| Crystal | Space group | Theory | Remark | Result | experiment |
|---|---|---|---|---|---|
| Ta₃MoS₈ | Cm | PBE+D3(BJ) | - | volumetric mass density 6.775 g/cm^3; mean nearest-neighbour (NN) spacing 2.437 Å; length of lattice vector a 12.45 Å; unit cell dimension b 6.531 Å; c 5.665 Å; conventional-cell β 107.6 deg | - |
| CoCu5S8 | R-3m | r²SCAN | - | volumetric mass density 4.678 g/cm^3; mean nearest-neighbour (NN) spacing 2.258 Å; length of lattice vector a 6.809 Å; c 16.80 Å; average nearest-neighbor distance around Co (CN = 4) 2.255 Å; average nearest-neighbor distance around Cu (CN = 4) 2.305 Å | - |
| ordered InGa₀.₅Al₀.₅S₃ | R3 | GGA-PBE | - | volumetric mass density 4.220 g/cm^3; mean nearest-neighbour (NN) spacing 2.464 Å; length of lattice vector a 6.384 Å; c 17.35 Å; average nearest-neighbor distance around S (CN = 4) 2.565 Å | - |
| Sn2SeS3 | R-3m | GGA-PBE | - | volumetric mass density 4.499 g/cm^3; mean nearest-neighbour (NN) spacing 2.629 Å; length of lattice vector a 7.615 Å; c 18.19 Å; average nearest-neighbor distance around S (CN = 3) 2.611 Å; average nearest-neighbor distance around Se (CN = 3) 2.729 Å | - |
| CsNaBeF₄ | P6₃ | GGA-PBEsol | - | volumetric mass density 3.220 g/cm^3; mean nearest-neighbour (NN) spacing 1.861 Å; length of lattice vector a 5.539 Å; c 9.351 Å; average nearest-neighbor distance around Cs (CN = 9) 3.109 Å | - |
| ordered Cd₀.₅Zn₀.₅MoO₄ | P2 | GGA-PBEsol | - | volumetric mass density 5.902 g/cm^3; mean nearest-neighbour (NN) spacing 1.870 Å; length of lattice vector a 4.839 Å; unit cell dimension b 5.847 Å; c 4.949 Å; conventional-cell β 90.50 deg | - |
| AlGa3AsP3 | R3m | GGA-PBEsol | - | volumetric mass density 4.033 g/cm^3; mean nearest-neighbour (NN) spacing 2.374 Å; length of lattice vector a 7.779 Å; c 9.523 Å; average nearest-neighbor distance around P (CN = 4) 2.368 Å; average nearest-neighbor distance around As (CN = 4) 2.424 Å | - |
| ordered Al₀.₂₅Ga₀.₇₅N | P-43m | GGA-PBEsol | - | volumetric mass density 5.441 g/cm^3; mean nearest-neighbour (NN) spacing 1.915 Å; length of lattice vector a 4.468 Å; average nearest-neighbor distance around Ga (CN = 4) 1.948 Å; average nearest-neighbor distance around Al (CN = 4) 1.896 Å | - |
| ordered Si₀.₅Ge₀.₅O₂ | C222₁ | GGA-PBE | - | volumetric mass density 2.987 g/cm^3; mean nearest-neighbour (NN) spacing 1.656 Å; length of lattice vector a 7.173 Å; unit cell dimension b 7.181 Å; c 7.110 Å; average nearest-neighbor distance around Si (CN = 4) 1.636 Å | - |
| HfTiBr8 | P2 | PBE+D3(BJ) | - | volumetric mass density 4.673 g/cm^3; mean nearest-neighbour (NN) spacing 2.483 Å; length of lattice vector a 6.397 Å; unit cell dimension b 7.696 Å; c 6.568 Å; conventional-cell β 107.9 deg | - |
| Al₁₀Ga₂C₃ | C2 | GGA-PBE | - | volumetric mass density 2.515 g/cm^3; mean nearest-neighbour (NN) spacing 2.086 Å; length of lattice vector a 12.55 Å; unit cell dimension b 7.571 Å; c 7.397 Å; conventional-cell β 123.2 deg | - |
| TaVNbTe₆ | Cm | GGA-PBEsol | - | volumetric mass density 8.096 g/cm^3; mean nearest-neighbour (NN) spacing 2.680 Å; length of lattice vector a 14.52 Å; unit cell dimension b 3.568 Å; c 9.252 Å; conventional-cell β 111.0 deg | - |
| VW₂Si₄Ge₂ | Cm | GGA-PBEsol | - | volumetric mass density 9.156 g/cm^3; mean nearest-neighbour (NN) spacing 2.567 Å; length of lattice vector a 12.06 Å; unit cell dimension b 4.545 Å; c 4.564 Å; conventional-cell β 101.3 deg | - |
| NbWTa₂S₆Se₂ | Pm | PBE+D3(BJ) | - | volumetric mass density 7.141 g/cm^3; mean nearest-neighbour (NN) spacing 2.462 Å; length of lattice vector a 5.706 Å; unit cell dimension b 3.292 Å; c 12.24 Å; conventional-cell β 90.03 deg | - |
| ordered FeSe₀.₁₂₅S₀.₁₂₅Te₀.₇₅ | Amm2 | GGA-PBE | - | volumetric mass density 6.051 g/cm^3; mean nearest-neighbour (NN) spacing 2.424 Å; length of lattice vector a 7.160 Å; unit cell dimension b 7.170 Å; c 14.15 Å; average nearest-neighbor distance around S (CN = 4) 2.260 Å | - |
| Sc3Al2N5 | C2/m | r²SCAN | - | volumetric mass density 4.197 g/cm^3; mean nearest-neighbour (NN) spacing 2.116 Å; length of lattice vector a 10.14 Å; unit cell dimension b 3.057 Å; c 7.527 Å; conventional-cell β 118.6 deg | - |
| ordered Mg₀.₅Zn₀.₅Sn₀.₂₅Ge₀.₇₅O₃ | R3 | GGA-PBE | - | volumetric mass density 5.549 g/cm^3; mean nearest-neighbour (NN) spacing 1.950 Å; length of lattice vector a 5.108 Å; c 28.13 Å; average nearest-neighbor distance around Sn (CN = 6) 2.080 Å; average nearest-neighbor distance around Ge (CN = 6) 1.945 Å | - |
| Cd₃FeO₄ | Fmmm | GGA-PBE | not the ground state | volumetric mass density 6.280 g/cm^3; mean nearest-neighbour (NN) spacing 2.019 Å; length of lattice vector a 6.471 Å; unit cell dimension b 6.682 Å; c 11.18 Å; average nearest-neighbor distance around Fe (CN = 4) 1.868 Å | - |
| ordered Sn₀.₂₅Si₀.₂₅Ge₀.₅ | P-4m2 | GGA-PBE | - | volumetric mass density 4.720 g/cm^3; mean nearest-neighbour (NN) spacing 2.516 Å; average nearest-neighbor distance around Sn (CN = 4) 2.643 Å; average nearest-neighbor distance around Si (CN = 4) 2.473 Å | - |
| CO₂ | P6₂22 | GGA-PBEsol | - | volumetric mass density 3.023 g/cm^3; mean nearest-neighbour (NN) spacing 1.386 Å; length of lattice vector a 4.251 Å; c 4.633 Å; average nearest-neighbor distance around C (CN = 4) 1.386 Å | CO2 (solid, Pa-3): density 1.56 g/cm³ (solid) |
| Yb₄S₃O | Pm-3m | GGA-PBE | doubtful | volumetric mass density 8.354 g/cm^3; mean nearest-neighbour (NN) spacing 2.714 Å; length of lattice vector a 5.428 Å; average nearest-neighbor distance around O (CN = 6) 2.714 Å; average nearest-neighbor distance around S (CN = 6) 2.714 Å | - |
| LiAgTa₂O₆ | R32 | GGA-PBEsol | - | volumetric mass density 8.350 g/cm^3; mean nearest-neighbour (NN) spacing 2.026 Å; length of lattice vector a 5.349 Å; c 13.79 Å; average nearest-neighbor distance around Ag (CN = 3) 2.276 Å; average nearest-neighbor distance around Li (CN = 3) 2.084 Å | - |
| zircon-type ScAsO₄ | I4₁/amd | GGA-PBEsol | - | volumetric mass density 4.385 g/cm^3; mean nearest-neighbour (NN) spacing 1.779 Å; length of lattice vector a 6.739 Å; c 6.132 Å; average nearest-neighbor distance around As (CN = 4) 1.706 Å | a = 6.72, c = 6.112 Å (zircon type) |
| ScInO3 | P-3m1 | GGA-PBE | - | volumetric mass density 5.683 g/cm^3; mean nearest-neighbour (NN) spacing 2.142 Å; length of lattice vector a 3.397 Å; c 24.30 Å; average nearest-neighbor distance around In (CN = 7) 2.338 Å | - |
| CoNi₃Si₈ | Pm-3m | GGA-PBE | - | volumetric mass density 4.825 g/cm^3; mean nearest-neighbour (NN) spacing 2.330 Å; length of lattice vector a 5.409 Å; average nearest-neighbor distance around Ni (CN = 8) 2.348 Å; average nearest-neighbor distance around Co (CN = 8) 2.323 Å | - |
| InGaAl3B3N8 | Pm | GGA-PBEsol | - | volumetric mass density 4.606 g/cm^3; mean nearest-neighbour (NN) spacing 1.715 Å; length of lattice vector a 5.262 Å; unit cell dimension b 2.934 Å; c 9.573 Å; conventional-cell β 90.29 deg | - |
| MnFePtNi₉ | Amm2 | GGA-PBEsol | - | volumetric mass density 10.44 g/cm^3; mean nearest-neighbour (NN) spacing 2.457 Å; length of lattice vector a 3.524 Å; unit cell dimension b 5.008 Å; c 15.04 Å; average nearest-neighbor distance around Mn (CN = 12) 2.492 Å | - |
| ordered PdSeTe₀.₇₅S₀.₂₅ | P1 | GGA-PBEsol | - | volumetric mass density 7.718 g/cm^3; mean nearest-neighbour (NN) spacing 2.535 Å; length of lattice vector a 6.268 Å; unit cell dimension b 6.280 Å; c 6.321 Å; average nearest-neighbor distance around S (CN = 3) 2.491 Å | - |
| ordered CdAl₂Se₃.₅S₀.₅ | R3m | LDA | - | volumetric mass density 5.022 g/cm^3; mean nearest-neighbour (NN) spacing 2.512 Å; length of lattice vector a 7.537 Å; c 18.50 Å; average nearest-neighbor distance around S (CN = 4) 2.463 Å; average nearest-neighbor distance around Se (CN = 4) 2.550 Å | - |
| Pt4SiGe | I41/amd | GGA-PBEsol | - | volumetric mass density 15.39 g/cm^3; mean nearest-neighbour (NN) spacing 2.482 Å; length of lattice vector a 5.596 Å; c 12.14 Å; average nearest-neighbor distance around Si (CN = 8) 2.477 Å; average nearest-neighbor distance around Ge (CN = 8) 2.511 Å | - |
| ordered PdPtSi₀.₅Ge₁.₅ | I4mm | r²SCAN | - | volumetric mass density 11.33 g/cm^3; mean nearest-neighbour (NN) spacing 2.492 Å; length of lattice vector a 4.970 Å; c 10.07 Å; average nearest-neighbor distance around Pd (CN = 6) 2.582 Å; average nearest-neighbor distance around Pt (CN = 6) 2.587 Å | - |
| Hf₃ScN₄ | Pm-3m | GGA-PBE | - | volumetric mass density 11.34 g/cm^3; mean nearest-neighbour (NN) spacing 2.267 Å; length of lattice vector a 4.534 Å; average nearest-neighbor distance around Hf (CN = 6) 2.267 Å; average nearest-neighbor distance around Sc (CN = 6) 2.267 Å | - |